crystal  system  method  remark  result
bare W(110)  reaction Mo(CO)6 → Mo(CO)5* + CO* at a full inhibitor layer of trichloro(propyl)silane (bound by Si(nPr)Cl3 → SiC3H7* + 3 Cl*; 1.3 per nm²), less one molecule per cell,, 1.48 nm² cell, gas at 10 Pa  transition-state theory on r2SCAN+rVV10  not checked against measurements; from a constrained structure, not a true saddle; with estimated vibrations  log10(k_−1/s⁻¹) for the reverse step at 250 °C 12.5; log10 of the reactive uptake coefficient at 250 °C 0.0
AlN(0001) terminated by 75% Al-NH₂ and 25% Al-NH₃, following the surface step N-H(s) + MoO₂Cl₂ → N-MoO₂Cl(s) + HCl  reaction MoO2Cl* + H2 → MoHO2* + HCl, 1.00 nm² slab cell, gas phase at 10 Pa  transition-state theory on HSE06-D3(BJ)//r2SCAN+rVV10  not checked against measurements; the adsorbed by-product has given its proton to another atom; the polar slab has an unscreened field; the precursor's own reaction is doubtful; the reference surface relaxed to a lower form  log10(k_−1/s⁻¹) for the reverse step at 250 °C 10.1; E_a for desorption of the gaseous product (Arrhenius, 250 °C) 0.52 eV; log10(k_des/s⁻¹) of the gaseous product at 250 °C 11.2
amorphous HfO₂ with 6.7×10¹⁴ OH/cm²  reaction O-H* + Hf(NMe2)4 → O-Hf(NMe2)3* + HNMe2 (Hf(NMe2)4 = tetrakis(dimethylamido)hafnium) at a full inhibitor layer of 1,3-dimethylimidazol-2-ylidene (bound by IMe + H* → C5H9N2*; 0.8 per nm²), 1.19 nm² slab cell, gas phase at 10 Pa  transition-state theory on r2SCAN+rVV10  not checked against measurements; one patch of a glass that a learned potential made; with estimated vibrations  log10(k_−1/s⁻¹) for the reverse step at 250 °C 3.6; E_a for desorption of the gaseous product (Arrhenius, 250 °C) 0.91 eV; log10(A_des / s⁻¹) for the gaseous product at 250 °C 19.2; log10(k_des/s⁻¹) of the gaseous product at 250 °C 10.4; log10 of the reactive uptake coefficient at 250 °C 0.0
bare TiN(100)  reaction [C4H9S]* + Zr(NMe2)4 → NMe2* + [C4H9S]Zr(NMe2)3 (Zr(NMe2)4 = tetrakis(dimethylamido)zirconium) at a full inhibitor layer of butanethiol (bound by BuSH → C4H9S* + ½ H2; 5.6 per nm²), less one molecule per cell,, 1.78 nm² cell, gas at 10 Pa  transition-state theory on optB88-vdW//r2SCAN+rVV10  not checked against measurements; a higher saddle may lie on the way; from a constrained structure, not a true saddle; other bonds change too; the reference layer relaxed to a lower form; with estimated vibrations  log10(k_−1/s⁻¹) for the reverse step at 250 °C -0.4
amorphous Al₂O₃ with 7.2×10¹⁴ OH/cm²  reaction C6H5S* + H2 → PhSH + H* at a full inhibitor layer of benzenethiol (bound by PhSH + OH* → C6H5S* + H2O; 2.7 per nm²), 1.11 nm² slab cell, gas phase at 10 Pa  transition-state theory on HSE06-D3(BJ)//r2SCAN+rVV10  r2SCAN+rVV10 missed its lab check on layers' densities and losses; a higher saddle may lie on the way; one patch of a glass that a learned potential made; the reference surface relaxed to a lower form; the slab has a lower form  log10(k_−1/s⁻¹) for the reverse step at 250 °C 8.6; log10 of the reactive uptake coefficient at 250 °C -16.0
clean (110) facet of Mo  reaction C4H10O3P* → C4H10O2P* + O* at a full inhibitor layer of butylphosphonic acid (bound by BuPO3H2 → PC4H10O3* + ½ H2; 5.9 per nm²), cell footprint 1.54 nm²  transition-state theory on r2SCAN+rVV10  this method missed its lab check on layers' densities and losses; a structure isn't fully relaxed; other bonds change too; the products may lie far above their lowest places  log10(k_−1/s⁻¹) for the reverse step at 250 °C -2.2
Cu₂O(100) with 5.6 bridging OH per 100 Å² (model for the native oxide on copper)  reaction HfCl4 → HfCl3* + Cl* at a full inhibitor layer of (dimethylamino)trimethylsilane (bound by SiMe3(NMe2) + H* → SiC3H9* + C2H7N; 2.8 per nm²), 1.43 nm² slab cell, gas phase at 10 Pa  transition-state theory on r2SCAN+rVV10  not checked against measurements; a product has no bond to the surface, and might desorb; a surface atom is drawn up, over an unknown barrier; with estimated vibrations  log10(k_−1/s⁻¹) for the reverse step at 250 °C -4.8
clean (0001) facet of Ru  reaction C4H7O2* → C4H7O* + O* at a full inhibitor layer of butanoic acid (bound by nPrCOOH → C4H7O2* + ½ H2; 6.3 per nm²), cell footprint 1.57 nm²  transition-state theory on optB88-vdW//r2SCAN+rVV10  r2SCAN+rVV10 missed its lab check on layers' densities and losses; the products may lie far above their lowest places  log10(k_−1/s⁻¹) for the reverse step at 250 °C 10.0
clean (111) facet of Pt  reaction MoF6 → MoF5* + F*, 1.07 nm² slab cell, gas phase at 10 Pa  transition-state theory on rev-vdW-DF2//r2SCAN+rVV10  this method missed its lab check on sticking probabilities; a higher saddle may lie on the way; its electronic state is in doubt  log10(k_−1/s⁻¹) for the reverse step at 250 °C 10.9
native oxide of molybdenum, modeled as amorphous MoO₃ with 4.1 OH per nm²  reaction [C4H9O3P]H* + MoO2Cl2 → [C4H9O3P]MoO2Cl* + HCl at a full inhibitor layer of butylphosphonic acid (bound by BuPO3H2 + OH* → PC4H10O3* + H2O; 3.4 per nm²), 1.46 nm² slab cell, gas phase at 10 Pa  transition-state theory on optB88-vdW//r2SCAN+rVV10  not checked against measurements; a chelated product may be lower; from a constrained structure, not a true saddle; one patch of a glass that a learned potential made; with estimated vibrations  log10(k_−1/s⁻¹) for the reverse step at 400 °C 11.2
clean (111) facet of Cu  reaction HfCp(NMe2)3 → C11H22HfN3* + H* (by C-H scission; HfCp(NMe2)3 = (cyclopentadienyl)tris(dimethylamido)hafnium) at a full inhibitor layer of diethyl sulfide (bound by Et2S → C4H9S* + ½ H2; 2.7 per nm²), 1.48 nm² slab cell, gas phase at 10 Pa  transition-state theory on r2SCAN+rVV10  not checked against measurements; a product has no bond to the surface, and might desorb; an unconfirmed saddle; with estimated vibrations  log10(k_−1/s⁻¹) for the reverse step at 250 °C 12.1
a-Si₃N₄ with an areal density of 4.3 per nm² for NH₂ and 4.3 per nm² for NH  reaction N-H* + Hf(OtBu)4 → N-Hf(OtBu)3* + tBuOH (Hf(OtBu)4 = tetrakis(tert-butoxo)hafnium) at a full inhibitor layer of acetylacetone (enol) (bound by Hacac + NH2* → C5H7O2* + NH3; 3.4 per nm²), less one molecule per cell,, 1.16 nm² slab cell, gas phase at 10 Pa  transition-state theory on HSE06-D3(BJ)//r2SCAN+rVV10  not checked against measurements; a higher saddle may lie on the way; its edge-sharing tetrahedra may be unusually reactive; one patch of a glass that a learned potential made; the slab has a lower form; with estimated vibrations  log10(k_−1/s⁻¹) for the reverse step at 250 °C 12.4; log10 of the reactive uptake coefficient at 250 °C -38.9
amorphous SiO₂ with 4.1×10¹⁴ OH/cm²  reaction O-H* + Hf(OiPr)4 → O-Hf(OiPr)3* + iPrOH (Hf(OiPr)4 = tetraisopropoxohafnium) at a full inhibitor layer of (dimethylamino)trimethylsilane (bound by SiMe3(NMe2) + H* → SiC3H9* + C2H7N; 2.8 per nm²), less one molecule per cell,, 1.45 nm² slab cell, gas phase at 10 Pa  transition-state theory on r2SCAN+rVV10  not checked against measurements; from a constrained structure, not a true saddle; one patch of a glass that a learned potential made; the slab has a lower form; with estimated vibrations  log10(k_−1/s⁻¹) for the reverse step at 250 °C 6.2; log10 of the reactive uptake coefficient at 250 °C -2.0